DFT results

the Mn-Fe-Pt compound MnFe2Pt8 [C2/m] was studied in PBEsol (remark: without LO-TO splitting), where its highest zone-center phonon frequency equals 233 cm-1.

Within MACE-MPA-0 (machine-learned potential), ZrSnS4 (zirconium tin sulfide) [Imma] (remark: without LO-TO splitting) is found to have a highest zone-center phonon frequency of 314 cm-1.

Within PBEsol, HgTl4S2 [P-1] (remark: doubtful: it relaxed to a cell whose proportions differ from the given one's by over 8%; without LO-TO splitting) is found to have a highest zone-center phonon frequency of 202 cm-1.

the Sr-Mg-Hf-Pt compound SrMgHfPt2 [I-4m2] was studied in PET-OMAD-S (machine-learned potential) (remark: without LO-TO splitting), where its highest zone-center phonon frequency equals 292 cm-1.